formula & case & theory & core-level Mo 3d5/2 binding energy (from the Fermi level, calibrated to one measured line) [eV] & core-level Mo 3d5/2 binding-energy shift (relative to the substrate's own line) [eV] \\
\hline
Mo(110)-(2×1)-O (θ = 1/2, 3-fold hollow sites) & surface Mo atom (bonded to O and 10 Mo, and to N of the adsorbate; 1.1 Å below the adsorbate-free surface's top heavy atom; one of 2 alike) beside intact adsorbed N2H4, adsorbed at an areal density of 0.89/nm² & PBEsol ΔSCF on r²SCAN+rVV10 geometries & 228.00 & 0.10 \\